{"formula": "SnZnPd4Li2", "sg": "R-3m, rhombohedral", "case": "Ag replacing Zn (Ag_Zn), 1 in 4", "xc": "DFT (LDA)", "mean density of states in a window of roughly ±0.4 eV centred on E_F [states/eV per atom]": 0.361}